DFT results

At the r2SCAN on r2SCAN+rVV10 geometries level, a vacuum-separated Hf0.5Zr0.5O2 (001) slab containing 6 cation planes and constructed from the non-centrosymmetric orthorhombic structure (space group Pca2_1) (polar axis c, Hf and Zr in alternate planes, 1×2 cell, with 2 × (OH⁻ added on the positive face and H⁺ added on the negative face), doped with 2 La for Hf and 1 O vacancy per 53 Å² cell, dopants in the outermost cation layer at the polarization's positive face) (remark: not checked against measurements; includes a lasting rearrangement of the host) shows a La dissolution energy from hexagonal-phase La2O3, with monoclinic HfO2 as by-product of -0.785 eV per La.
According to PBEsol on r2SCAN+rVV10 geometries, a freestanding (101)-oriented tetragonal HfO2 (P42/nmc) thin film with a thickness of 6 cation layers (indexed to lattice parameters 3.6, 3.6 and 5.2 Å, clean slab, each 45 Å² surface cell containing 1 O vacancy and 2 La on outermost-layer Hf sites) (remark: not checked against measurements; the doped film is only metastable) has a La dissolution energy from hexagonal-phase La2O3, with monoclinic HfO2 as by-product of -1.099 eV per La and a vacuum-level offset of the doped film minus that of the undoped film (dopant-side face relative to the opposite face) of -0.52 eV.
According to LDA on r2SCAN+rVV10 geometries, a freestanding ZrO2 membrane with (-111) faces and 6 cation layers, derived from the monoclinic P21/c polymorph (La-doped in the top cation layer, 2 La on Zr sites and 1 oxygen vacancy per 44 Å², unpassivated) (remark: not checked against measurements) has a La dissolution energy from hexagonal-phase La2O3, with monoclinic ZrO2 as by-product of -0.610 eV per La and a vacuum-level offset of the doped film minus that of the undoped film (dopant-side face relative to the opposite face) of -1.46 eV.